We ran DFT-r2SCAN on a Ga atom (bonded to 4 O; to 5 O without the defect; 2.42 Å from the defect) at an O vacancy (charge 0; the missing O was bonded to 1 Ga and 2 Zn; nearest metals Zn at 1.6 Å, Zn at 1.6 Å, Ga at 2.4 Å, Zn at 2.7 Å and Zn at 2.8 Å) in amorphous gallium-zinc oxide (1:5 Ga:Zn) (remark: such values missed their lab check; a learned potential made the glass) and found that its quadrupole coupling C_Q of ⁷¹Ga is 21.3 MHz and its field-gradient asymmetry η is 0.24.
When a Ga atom (bonded to 4 O at 1.83 to 1.90 Å) in a-In–Ga–Zn–O with cation ratio In:Ga:Zn = 3:2:1 (defect-free quenched configuration #6) is calculated with LAK on r²SCAN geometries (remark: such values missed their lab check; a learned potential made the glass), the quadrupole coupling C_Q of ⁷¹Ga is 16.5 MHz.
When a Ga atom (bonded to 4 O; to 5 O without the defect; 2.15 Å from the defect) at an O vacancy with one H 2.3 Å away (charge -1; as H on metal; the missing O was bonded to 3 In and 1 Ga; the metals nearest to the vacant site are In at 1.9 Å, In at 1.9 Å, Ga at 2.1 Å, In at 2.6 Å and Ga at 3.6 Å) in amorphous-phase InGaZnO4 is calculated with LAK on r²SCAN geometries (remark: such values missed their lab check; a learned potential made the glass; it may ionize in a larger cell; metals trap two of the electrons, and in HSE06 such forms are almost never as stable as charge +1), the quadrupole coupling C_Q of ⁷¹Ga is 20.7 MHz.
We ran HSE06 on r²SCAN geometries on a Ga atom (bonded to 4 O; 2.62 Å from the defect) at interstitial H (charge -1; as a hydroxyl; nearest metals Ga at 2.5 Å, Ga at 2.5 Å, Ga at 2.6 Å, Ga at 3.0 Å and Ga at 3.1 Å) in amorphous gallium-zinc oxide (2:1 Ga:Zn) (remark: such values missed their lab check; a learned potential made the glass; metals trap two of the electrons; includes a lasting rearrangement of the glass) and found that its quadrupole coupling C_Q of ⁷¹Ga is 13.9 MHz.
When a Ga atom (bonded to 4 O at 1.84 to 1.89 Å) (the lower in coupling of 2 such) in amorphous indium-gallium oxide (1:2 In:Ga) (defect-free quenched configuration #4) is calculated with r²SCAN with semicore states (remark: such values missed their lab check; a learned potential made the glass), the quadrupole coupling C_Q of ⁷¹Ga is -9.1 MHz.
When a Ga atom (bonded to 5 O; 2.95 Å from the defect) at interstitial H (charge -1; as H on metal; nearest metals Ga at 1.6 Å, Zn at 2.2 Å, Zn at 2.8 Å, Ga at 2.9 Å and Ga at 3.0 Å) in amorphous gallium-zinc oxide (5:1 Ga:Zn) is calculated with HSE06 on r²SCAN geometries (remark: such values missed their lab check; a learned potential made the glass; usually not the lowest form at this charge; the sign means little, as η is near 1), the quadrupole coupling C_Q of ⁷¹Ga is -7.4 MHz.
We ran HSE06 on r²SCAN geometries on a Ga atom (bonded to 4 O; 2.55 Å from the defect) at interstitial H (charge -1; as a hydroxyl; nearest metals Zn at 2.3 Å, Zn at 2.4 Å, Ga at 2.5 Å, Ga at 2.6 Å and Zn at 2.7 Å) in a-In–Ga–Zn–O with cation ratio In:Ga:Zn = 2:3:1 (remark: such values missed their lab check; a learned potential made the glass; metals trap two of the electrons, and in HSE06 such forms are almost never as stable as charge +1; the sign means little, as η is near 1) and found that its quadrupole coupling C_Q of ⁷¹Ga is 22.2 MHz.
We ran LAK on r²SCAN geometries on a Ga atom (bonded to 4 O; 3.60 Å from the defect) at an O vacancy (charge +2; the missing O was bonded to 3 Ga; nearest metals Ga at 1.8 Å, Ga at 2.5 Å, Ga at 2.5 Å, Ga at 2.5 Å and Ga at 3.1 Å) in amorphous Ga2O3 (remark: such values missed their lab check; a learned potential made the glass; includes a lasting rearrangement of the glass; the sign means little, as η is near 1) and found that its quadrupole coupling C_Q of ⁷¹Ga is 18.6 MHz.